First-principles data

Task: estimate the r2SCAN+rVV10 result for Ba4In8AsP7 in P3m1.
Answer: compression modulus 55 GPa

Q: What does r²SCAN give for ScMgBe2B8 in #38?
A: The compression modulus is 181 GPa.

Task: estimate the r²SCAN result for Ba3ScRuO6 in #167.
Answer: compression modulus 113 GPa

Task: estimate the r2SCAN+rVV10 result for FeSeS in #61.
Answer: compression modulus 142 GPa

Task: estimate the r2SCAN+rVV10 result for WBSe3 in #156.
Answer: compression modulus 51 GPa

Q: What does GGA-PBEsol give for Rh3Sn2Sb in #189?
A: The compression modulus is 146 GPa.

Q: What does r²SCAN give for TiVN2 in #166?
A: The compression modulus is 271 GPa.

Q: What does r2SCAN+U give for Fe2WO5 in #9?
A: The compression modulus is 138 GPa.

Task: estimate the r²SCAN result for IrSiAs3 in #7.
Answer: compression modulus 130 GPa

Task: estimate the r2SCAN+rVV10 result for Ba3La2Ge2Se4 in #166.
Answer: compression modulus 51 GPa

Task: estimate the r²SCAN result for Mg6HgZn3 in #186.
Answer: compression modulus 53 GPa

Q: What does r²SCAN give for BaTa4O6 in #123?
A: The compression modulus is 220 GPa.

Q: What does r2SCAN+U give for Fe3Ge2O8 in #12?
A: The compression modulus is 89 GPa.

Q: What does r2SCAN+U give for Ag2Ni3Mn3FePd(AsO4)2(PO4)4 in #5?
A: The compression modulus is 124 GPa.

Q: What does r²SCAN give for Ni3Be2Si2 in R3m?
A: The compression modulus is 185 GPa.

Q: What does r²SCAN give for Ti2NbWC4 in #194?
A: The compression modulus is 308 GPa.

Task: estimate the r2SCAN+U result for PbCoSiO4 in #4.
Answer: compression modulus 58 GPa

Task: estimate the r²SCAN result for LiSc3Se4 in R-3m.
Answer: compression modulus 63 GPa

Task: estimate the r²SCAN result for Be2Zn7As6 in P-1.
Answer: compression modulus 69 GPa

Q: What does r2SCAN+U+rVV10 give for PbMnSBr2 in Cmcm?
A: The compression modulus is 36 GPa.

Task: estimate the r²SCAN result for Rb10Pt9S14 in #160.
Answer: compression modulus 23 GPa

Task: estimate the r2SCAN+rVV10 result for SnSbP in #55.
Answer: compression modulus 29 GPa

Task: estimate the r²SCAN result for KMoF4 in P21/c.
Answer: compression modulus 39 GPa

Q: What does r²SCAN give for Ta4CN3 in #221?
A: The compression modulus is 351 GPa.